With r²SCAN, we obtain for Mn<sub>4</sub>Cr<sub>3</sub>Se<sub>8</sub> in R-3m a 3d-projected electron count per Mn site in the occupied bands of 5.3, a manganese 3d band centre (filled states only, Fermi level at zero) of -4.25 eV, a 3d-projected electron count per Cr site in the occupied bands of 4.7, a chromium 3d band centre (filled states only, Fermi level at zero) of -2.99 eV, a 4p-projected electron count per Se site in the occupied bands of 4.9 and a selenium 4p band centre (filled states only, Fermi level at zero) of -4.06 eV.

With r²SCAN+U, we obtain for NaCr(CO<sub>3</sub>)(SO<sub>4</sub>) in P2<sub>1</sub> a 2p-projected electron count per O site in the occupied bands of 4.8 and a normalized first moment of the occupied O 2p projected density of states about the VBM of -3.55 eV.

Calculations on BaNiSn in P2<sub>1</sub>/c with r²SCAN yield a 5p-projected electron count per Sn site in the occupied bands of 3.5 and a tin 5p band centre (filled states only, Fermi level at zero) of -2.07 eV.

With r²SCAN, we obtain for Na<sub>2</sub>LiP<sub>3</sub>O<sub>9</sub>·4H<sub>2</sub>O in P-1 a 1s-projected electron count per H site in the occupied bands of 0.4, a normalized first moment of the occupied H 1s projected density of states about the VBM of -6.10 eV, a 3p-projected electron count per P site in the occupied bands of 1.2, a normalized first moment of the occupied P 3p projected density of states about the VBM of -5.31 eV, a 2p-projected electron count per O site in the occupied bands of 5.0 and a normalized first moment of the occupied O 2p projected density of states about the VBM of -2.72 eV.

With r²SCAN, we obtain for Ti2Fe2RhIrAl2 in P-4m2 a 5d-projected electron count per Ir site in the occupied bands of 8.0, a normalized first moment of the occupied Ir 5d projected density of states about the VBM of -3.83 eV, a 3p-projected electron count per Al site in the occupied bands of 2.5 and a normalized first moment of the occupied Al 3p projected density of states about the VBM of -3.67 eV.

With r²SCAN+U, we obtain for NiSe<sub>3</sub>O<sub>9</sub> in Cc a 3d-projected electron count per Ni site in the occupied bands of 8.2, a normalized first moment of the occupied Ni 3d projected density of states about the VBM of -2.22 eV, a 4p-projected electron count per Se site in the occupied bands of 1.7, a normalized first moment of the occupied Se 4p projected density of states about the VBM of -5.19 eV, a 2p-projected electron count per O site in the occupied bands of 4.8 and a normalized first moment of the occupied O 2p projected density of states about the VBM of -2.65 eV.

Calculations on C<sub>38</sub>H<sub>12</sub>F<sub>10</sub>N<sub>4</sub> in P-1 with r²SCAN+rVV10 yield a 2p-projected electron count per F site in the occupied bands of 5.0 and a normalized first moment of the occupied F 2p projected density of states about the VBM of -7.56 eV.

With r²SCAN+rVV10, we obtain for YInTe<sub>2</sub> in C2/m a 4d-projected electron count per Y site in the occupied bands of 1.9, a 5s-projected electron count per In site in the occupied bands of 1.8, a normalized first moment of the occupied In 5s projected density of states about the VBM of -3.80 eV, a 5p-projected electron count per In site in the occupied bands of 1.2, a 5s-projected electron count per Te site in the occupied bands of 1.7 and a normalized first moment of the occupied Te 5s projected density of states about the VBM of -11.05 eV.

With r²SCAN+rVV10, we obtain for Ag<sub>5</sub>Br<sub>4</sub>Cl<sub>2</sub> in C2/m a 4d-projected electron count per Ag site in the occupied bands of 9.8, a silver 4d band centre (filled states only, Fermi level at zero) of -2.52 eV, a 4p-projected electron count per Br site in the occupied bands of 5.5, a bromine 4p band centre (filled states only, Fermi level at zero) of -2.49 eV, a 3p-projected electron count per Cl site in the occupied bands of 5.6 and a chlorine 3p band centre (filled states only, Fermi level at zero) of -3.44 eV.

With r²SCAN, we obtain for SrCuInP2 (strontium copper indium phosphide) in C2/m, No. 12 a 3d-projected electron count per Cu site in the occupied bands of 9.8, a normalized first moment of the occupied Cu 3d projected density of states about the VBM of -3.04 eV, a 5s-projected electron count per In site in the occupied bands of 1.1, a normalized first moment of the occupied In 5s projected density of states about the VBM of -6.84 eV, a 5p-projected electron count per In site in the occupied bands of 1.7 and a 3p-projected electron count per P site in the occupied bands of 4.3.

Calculations on ScBC in P6<sub>3</sub>/mmc with r²SCAN yield a 3d-projected electron count per Sc site in the occupied bands of 2.0, a scandium 3d band centre (filled states only, Fermi level at zero) of -3.48 eV, a 2p-projected electron count per B site in the occupied bands of 2.4, a 2p-projected electron count per C site in the occupied bands of 3.3 and a carbon 2p band centre (filled states only, Fermi level at zero) of -6.58 eV.

With r²SCAN, we obtain for NiAgSn<sub>2</sub> in P-3m1 a 5p-projected electron count per Sn site in the occupied bands of 2.8 and a tin 5p band centre (filled states only, Fermi level at zero) of -3.10 eV.

Calculations on C<sub>14</sub>H<sub>10</sub>F<sub>6</sub>N<sub>6</sub> in C2/c with r²SCAN+rVV10 yield a 2p-projected electron count per C site in the occupied bands of 2.5, a normalized first moment of the occupied C 2p projected density of states about the VBM of -5.03 eV, a 1s-projected electron count per H site in the occupied bands of 0.7, a normalized first moment of the occupied H 1s projected density of states about the VBM of -5.01 eV, a 2p-projected electron count per N site in the occupied bands of 3.3 and a normalized first moment of the occupied N 2p projected density of states about the VBM of -4.22 eV.

Calculations on Mg3AgZn2 in Cmmm with r²SCAN yield a 4d-projected electron count per Ag site in the occupied bands of 9.9, a silver 4d band centre (filled states only, Fermi level at zero) of -5.59 eV, a 3d-projected electron count per Zn site in the occupied bands of 10 and a zinc 3d band centre (filled states only, Fermi level at zero) of -7.72 eV.

With r²SCAN+rVV10, we obtain for Rb2PuSnTe4 in P2/m a 4p-projected electron count per Rb site in the occupied bands of 6.0, a rubidium 4p band centre (filled states only, Fermi level at zero) of -11.55 eV, a 6d-projected electron count per Pu site in the occupied bands of 2.2, a 5f-projected electron count per Pu site in the occupied bands of 5.3, a plutonium 5f band centre (filled states only, Fermi level at zero) of -1.09 eV and a 5s-projected electron count per Sn site in the occupied bands of 1.8.

With r²SCAN, we obtain for SrZnGe<sub>2</sub>O<sub>6</sub> in C2/c a 2p-projected electron count per O site in the occupied bands of 5.1 and a normalized first moment of the occupied O 2p projected density of states about the VBM of -1.94 eV.

With r²SCAN, we obtain for Ca<sub>4</sub>Ag<sub>3</sub>F<sub>12</sub> in Im-3 a 4d-projected electron count per Ag site in the occupied bands of 9.5, a silver 4d band centre (filled states only, Fermi level at zero) of -2.01 eV, a 2p-projected electron count per F site in the occupied bands of 5.7 and a fluorine 2p band centre (filled states only, Fermi level at zero) of -3.70 eV.

With r²SCAN, we obtain for CsInF4·2H2O in C2/c a 5p-projected electron count per Cs site in the occupied bands of 6.0, a normalized first moment of the occupied Cs 5p projected density of states about the VBM of -4.21 eV, a 5s-projected electron count per In site in the occupied bands of 0.5, a normalized first moment of the occupied In 5s projected density of states about the VBM of -4.22 eV, a 5p-projected electron count per In site in the occupied bands of 0.6 and a normalized first moment of the occupied In 5p projected density of states about the VBM of -2.57 eV.

Calculations on Sc<sub>4</sub>ZnC<sub>2</sub>Bi in P-6m2 with r²SCAN yield a 3d-projected electron count per Sc site in the occupied bands of 1.8, a 3d-projected electron count per Zn site in the occupied bands of 10, a zinc 3d band centre (filled states only, Fermi level at zero) of -7.25 eV, a 2p-projected electron count per C site in the occupied bands of 3.5, a carbon 2p band centre (filled states only, Fermi level at zero) of -2.36 eV and a 6s-projected electron count per Bi site in the occupied bands of 1.8.

With r²SCAN, we obtain for Ag3Ga2Al in Pmmn a 4d-projected electron count per Ag site in the occupied bands of 9.8, a silver 4d band centre (filled states only, Fermi level at zero) of -5.55 eV, a 4s-projected electron count per Ga site in the occupied bands of 1.3, a gallium 4s band centre (filled states only, Fermi level at zero) of -6.12 eV, a 4p-projected electron count per Ga site in the occupied bands of 2.3 and a gallium 4p band centre (filled states only, Fermi level at zero) of -4.07 eV.

Calculations on Rb4IrO4 in I4/m with r²SCAN yield a 4p-projected electron count per Rb site in the occupied bands of 5.9, a normalized first moment of the occupied Rb 4p projected density of states about the VBM of -11.47 eV, a 5d-projected electron count per Ir site in the occupied bands of 6.7, a normalized first moment of the occupied Ir 5d projected density of states about the VBM of -3.81 eV, a 2p-projected electron count per O site in the occupied bands of 5.1 and a normalized first moment of the occupied O 2p projected density of states about the VBM of -2.92 eV.

Calculations on Na<sub>2</sub>PuSnCl<sub>8</sub> in P2/m with r²SCAN+U yield a 3p-projected electron count per Cl site in the occupied bands of 5.5 and a normalized first moment of the occupied Cl 3p projected density of states about the VBM of -3.12 eV.

Calculations on LaCuSi3 in I4mm with r²SCAN yield a 5d-projected electron count per La site in the occupied bands of 2.3, a lanthanum 5d band centre (filled states only, Fermi level at zero) of -3.78 eV, a 4f-projected electron count per La site in the occupied bands of 0.3, a lanthanum 4f band centre (filled states only, Fermi level at zero) of -1.99 eV, a 3d-projected electron count per Cu site in the occupied bands of 9.6 and a copper 3d band centre (filled states only, Fermi level at zero) of -4.37 eV.

With r²SCAN+U, we obtain for Ca<sub>2</sub>MnRhO<sub>6</sub> in P2<sub>1</sub>/m a 3d-projected electron count per Mn site in the occupied bands of 4.8, a manganese 3d band centre (filled states only, Fermi level at zero) of -4.53 eV, a 4d-projected electron count per Rh site in the occupied bands of 6.9, a rhodium 4d band centre (filled states only, Fermi level at zero) of -3.60 eV, a 2p-projected electron count per O site in the occupied bands of 5.1 and an oxygen 2p band centre (filled states only, Fermi level at zero) of -3.26 eV.